We ran LDA on MoOS (P4/nmm) and found that its average volume per atom is 13.2 Å^3/atom.